First-principles data

Q: What does r²SCAN+SOC give for Pd3AgZn (space group C2/m) (remark: doubtful: it includes the strain energy of another functional's geometry)?
A: The ΔEf is -0.30 eV/atom.

Q: What does DFT (PBEsol) give for a (001)-oriented surface of Ir-Co compound Ir3Co4 (space group P-1) (film thickness 11.6 Å)?
A: The electron work function is 4.99 eV.

Task: estimate the DFT (r2SCAN) result for HfTiTa2Ge2 (space group I4mm).
Answer: bulk modulus B0 162 GPa

Q: What does r²SCAN+D3(BJ)-ATM give for the point defect Li_Pd in Ba-Pd-Cu compound Ba8Pd3Cu (space group R-3m) (on 1 of 6 sublattice sites)?
A: The D(E) averaged from about 0.4 eV below to about 0.4 eV above EF is 0.861 states/eV per atom.

Task: estimate the HSEsol result for a (100)-oriented surface of rubidium tin chloride (RbSnCl3) (space group P21/m) (film thickness 22.0 Å).
Answer: electron affinity (EA) 2.40 eV

Q: What does PBEsol+DMFT give for CoRuCu16 (space group C2/m)?
A: The calculated E_gap is 0.00 eV.

Task: estimate the PET-OMAD-S (machine-learned potential) result for copper gallium telluride (CuGa2Te4) (space group I-42m).
Answer: ΔEf -0.21 eV/atom

Task: estimate the HSE03 result for a (010)-oriented surface of V-Cu compound V9Cu (space group Cmmm) (film thickness 4.0 Å) (remark: doubtful: it includes the strain energy of another functional's geometry).
Answer: surface energy per unit area 2.46 J/m^2